First-principles data

Crystal & Symmetry & Case & Method & Remark & E_surf [J/m2] \\
\hline
monoclinic Cs6AlSb3 & P21/m & (010) face, slab thickness = 6.4 Å & r2SCAN+rVV10 & doubtful: it includes the strain energy of another functional's geometry & 0.29 \\
CaPdMnGe2 & I-4m2 & (100) surface, 4.1 Å film & PBEsol+SOC & doubtful: it includes the strain energy of another functional's geometry & 1.24 \\
cubic MgScGa & F-43m & (110) face, slab thickness = 6.8 Å & MACE-MPA-0 (machine-learned potential) & - & 1.00 \\
Cr2HfVN4 & R3m & (11-20) surface, 4.5 Å film & PET-OMat-S (machine-learned potential) & - & 2.07 \\
rhombohedral RhPt3Sb8 & R-3 & (0001) face, slab thickness = 11.1 Å & PET-OMat-S (machine-learned potential) & - & 0.84 \\
orthorhombic TiNbMoCo & Imm2 & (100) face, slab thickness = 11.1 Å & MACE-MPA-0 (machine-learned potential) & - & 2.42 \\
rhombohedral NiAuSn6 & R-3 & (10-10) face, slab thickness = 9.2 Å & GGA-PBEsol & - & 0.54 \\
orthorhombic MgZn6Ga2 & Immm & (010) face, slab thickness = 7.4 Å & r²SCAN & - & 0.80 \\
monoclinic Sr2Pt2Al3 & C2/m & (001) face, slab thickness = 12.9 Å & HISS & doubtful: it includes the strain energy of another functional's geometry & 1.07 \\
Cr3C & Pnma & (010) surface, 9.9 Å film & HSE12s & doubtful: it includes the strain energy of another functional's geometry & 3.69 \\
Y5RuCu4 & P4/mmm & (110) surface, 9.6 Å film & r2SCAN+SOC & doubtful: it includes the strain energy of another functional's geometry & 1.24 \\
orthorhombic Cr3CAs & Cmcm & (110) face, slab thickness = 11.2 Å & r²SCAN & not the ground state; doubtful & 1.44 \\
monoclinic ordered PbS0.25Se0.25Te0.5 & C2/m & (010) face, slab thickness = 6.6 Å & PET-MAD-S 1.6 (machine-learned potential) & - & 0.52 \\
orthorhombic MgNi5P2 & Immm & (010) face, slab thickness = 12.7 Å & GGA-PBEsol & - & 1.93 \\
tetragonal Y5Sn3 & I4/mcm & (101) face, slab thickness = 5.4 Å & r²SCAN & - & 0.99 \\
tetragonal NbRh4Al5 & P4/mmm & (110) face, slab thickness = 6.3 Å & HSE & doubtful: it includes the strain energy of another functional's geometry & 2.12 \\
Sr2TaO4 & I4/mmm & (100) surface, 6.0 Å film & GGA-PBEsol & - & 1.03 \\
tetragonal Ta4W5 & I4/mmm & (101) face, slab thickness = 12.1 Å & PET-OMAD-S (machine-learned potential) & - & 3.46 \\
Pt5In2 & Cccm & (010) surface, 12.2 Å film & GGA-PBEsol & - & 1.90 \\
tetragonal MgHfPt2Sb2 & I-42d & (110) face, slab thickness = 8.9 Å & HSE & doubtful: it includes the strain energy of another functional's geometry & 1.35 \\
tetragonal Sc4PdGa3 & P4/mmm & (110) face, slab thickness = 11.7 Å & r2SCAN+SOC & doubtful: it includes the strain energy of another functional's geometry & 1.29 \\
tetragonal Mn2Ge & I4/mmm & (001) face, slab thickness = 18.4 Å & r²SCAN & doubtful: it includes the strain energy of another functional's geometry & 1.31 \\
HfNb2C3 & P-3m1 & (10-10) surface, 8.3 Å film & r²SCAN & - & 3.67 \\
ScCuGe & P-62m & (10-10) surface, 16.7 Å film & vdW-DF & doubtful: it includes the strain energy of another functional's geometry & 1.62 \\